Task: estimate the transition-state theory on r2SCAN+rVV10 result for the reaction [C9H15N2]* + Ru(tmm)(CO)3 → [C9H15N2]Ru(tmm)(CO)2* + CO (Ru(tmm)(CO)3 = tricarbonyl(trimethylenemethane)ruthenium) at a full inhibitor layer of 1,3-diisopropylimidazol-2-ylidene (bound by IiPr → C9H15N2* + ½ H2; 1.7 per nm²), less one molecule per cell, on bare TiN(100) (1.78 nm² cell, gas at 10 Pa) (remark: not checked against measurements; a lower path may exist; an upper limit; from a constrained structure, not a true saddle; other bonds change too; the true top may be higher; with estimated vibrations).
Answer: Arrhenius activation energy of the reaction from the adsorbed state (250 °C) 2.98 eV, log10 of the prefactor of the reaction from the adsorbed state in s⁻¹ (250 °C) 13.1, log10 of the rate constant of the reaction from the adsorbed state in s⁻¹ (250 °C) -15.6 and log10 of the reaction probability per collision (250 °C) -21.4

Q: What does transition-state theory on rev-vdW-DF2//r2SCAN+rVV10 give for the reaction Hf(NMe2)4 → C8H23HfN4* + H* (by C-H scission; Hf(NMe2)4 = tetrakis(dimethylamido)hafnium) at a full inhibitor layer of (dimethylamino)dimethyl(octyl)silane (bound by SiMe2(nOct)(NMe2) → SiC11H26N* + CH3*; 1.3 per nm²), less one molecule per cell, on bare W(110) slab (10 Pa gas pressure, 1.48 nm² cell) (remark: not checked against measurements; with estimated vibrations)?
A: The Arrhenius activation energy of the reaction from the adsorbed state (250 °C) is 0.36 eV, the log10 of the rate constant of the reaction from the adsorbed state in s⁻¹ (250 °C) is 5.1, the log10 of the reverse rate constant in s⁻¹ (250 °C) is -6.6 and the log10 of the reaction probability per collision (250 °C) is -5.5.